Calculated properties

Pt5Pd (P4/mmm, #123), (110) surface plane, 5.9 Å film by r²SCAN => density of states within about 0.2 eV of the Fermi level 1.720 states/eV per atom
NiPt (I41/amd), (001) surface, 5.7 Å film by LDA => density of states within about 0.2 eV of the Fermi level 1.865 states/eV per atom, spin polarisation near the Fermi level -30.38 %, largest spin moment on one atom 0.650 μB, magnetocrystalline anisotropy (positive for an easy axis) -1.125 meV/atom, magnetocrystalline anisotropy per area of the film (positive for an easy axis) -8.097 mJ/m², orbital moment of the most magnetic element 0.013 μB
Zr3NbSi4C8 (Pm, #6), B on the C site (site 1 of 8), 1 in 16 by r²SCAN => lattice constant a 5.673 Å, lattice constant b 3.271 Å, lattice constant c 11.07 Å, mean distance from the doped site to its 4 nearest neighbours 2.072 Å, change in volume per atom 1.055 %
Pb4SSe3 (P2_1/m, #11) by PBEsol => elastic Debye temperature 211.9 K
Ni2Cu3Al3 (P-62m), In substituting for Al, 1 in 9 by HSE06 => substitution energy 1.11 eV
sodium metagallate (NaGaO2) (I-42d, #122), Li on the Na site, 1 in 8 by r²SCAN => substitution energy -0.21 eV
La4Zn8InGa3 (Fmm2, #42) by PBEsol => volume 20.2 Å³ per atom
WMoSe2Te2 (Cm, #8) by r2SCAN+D3(BJ) => hole mass (harmonic mean over directions) 1.387 m_e
scandium sesquitelluride (Sc2Te3) (Fddd, #70), (001) surface plane, 18.2 Å film by HISS => ionization potential 5.47 eV
BaSrCa2Sb2O (Imm2) by r²SCAN => volume 30.0 Å³ per atom
AlB2-type zirconium boride, Nb on the Zr site, 1 in 8 by rev-vdW-DF2 => density of states within about 0.4 eV of the Fermi level 0.150 states/eV per atom
Cs2NiCl5 (I4mm, #107) by HSE06 => elastic constant C44 5.93 GPa, largest spin moment on one atom 0.971 μB, Poisson's ratio (Hill average) 0.281, longitudinal speed of sound in a polycrystal 2.321 km/s, transverse speed of sound in a polycrystal 1.282 km/s, elastic Debye temperature 130.5 K
Zn12SbAs7O24 (P1) by PBEsol => static dielectric constant 7.8
Y2RhSi2 (C2/m, #12), Ag on the Rh site, 1 in 6 by PET-OMAD-S (machine-learned potential) => substitution energy 1.69 eV
NbWAl6 (C2/m), neutral C interstitial, 24-atom cell, from the pure elements by PBEsol => formation energy 1.71 eV
Pt2Zn3Ge2 (P6_3/mmc, #194), In on the Zn site (9-fold site), 1 in 18 by MACE-MPA-0 (machine-learned potential) (remark: doubtful) => substitution energy 0.84 eV
Fe3Pt2Pd3 (P-4m2), Zn substituting for Pt (next to 4 Fe and 8 Pd), 25% Zn by vdW-DF-cx => density of states within about 0.4 eV of the Fermi level 0.859 states/eV per atom, spin polarisation near the Fermi level -55.11 %, net spin moment of the cell 20.26 μB, largest spin moment on one atom 2.944 μB
BaMnWO6 (P312) by HSE06 => volume 14.4 Å³ per atom
FeSeO3F (P21/c), neutral Se vacancy, 48-atom cell by r²SCAN (remark: not the ground state) => net spin moment of the cell 40 μB, largest spin moment on one atom 4.085 μB
PdF5 (C2/c, #15), neutral vacant Pd site, 36-atom cell by r2SCAN+D3(BJ) => mean outward shift of the defect site's first shell of neighbours -0.177 Å, largest shift of a host atom 0.791 Å
ThNiAl (P31m, #157), Ge on the Al site, 1 in 9 by r2SCAN-L (remark: doubtful: it includes the strain energy of another functional's geometry) => substitution energy -0.10 eV
AgGa2Se4 (P-42m, #111), Cd on the Ag site, 1 in 4 by optB88-vdW => density of states within about 0.4 eV of the Fermi level 0.396 states/eV per atom
K2V2HF3Cl4 (Fmmm) by PBEsol => density 2.737 g/cm³, mean distance to the nearest neighbour 2.238 Å, lattice constant a 7.519 Å, lattice constant b 7.631 Å, lattice constant c 16.07 Å, mean distance from F to its 2 nearest neighbours 1.920 Å
Ge3Si2C3 (Fmm2, #42), neutral antisite C on the Ge sublattice (next to 2 Ge and 2 Si), 40-atom cell by HSE06 => mean outward shift of the defect site's first shell of neighbours -0.272 Å, largest shift of a host atom 0.279 Å
CdZnSSe (Pmn2_1, #31), (110) surface plane, 14.0 Å film by r2SCAN+SOC => electron affinity 4.12 eV
Hf2IrSi2 (Immm, #71), (100) surface plane, 5.6 Å film by PET-MAD-S 1.6 (machine-learned potential) => surface energy 2.57 J/m²
Mg2ZrRh (C2/m), neutral Zr vacancy, 32-atom cell by HSE06 => density of states within about 0.4 eV of the Fermi level 0.468 states/eV per atom
CsLiMnTe2 (I-4m2), Cr substituting for Mn, 1 in 5 by PBEsol (remark: not the ground state) => net spin moment of the cell 24 μB, largest spin moment on one atom 4.285 μB
Li4Si2Se3S3 (P1, #1) by r²SCAN => shear modulus (Hill average) 15.77 GPa, Young's modulus (Hill average) 41.22 GPa, highest zone-centre vibration of the computed cell 560.4 cm⁻¹, energy of mixing from Li2SiS3 and Li2SiSe3 in the Cmc21 structure 7.209 meV/atom, Poisson's ratio (Hill average) 0.307, longitudinal speed of sound in a polycrystal 4.576 km/s
Rb2CoF6 (Fm-3m, #225) by HSE06 (remark: doubtful: the run may have ended in a false, metastable or unconverged electronic or spin state) => computed band gap 1.98 eV
stannic sulfide (SnS2) (R-3m, #166), two-dimensional structure, 1 layer by HSE12s => computed band gap 2.52 eV [expt.: SnS2 (P-3m1): band gap = 2.27 eV (monolayer)]
Rb2LaOsO6 (Fm-3m, #225) by PBEsol => lowest optical phonon at the zone centre (negative if imaginary) 96.35 cm⁻¹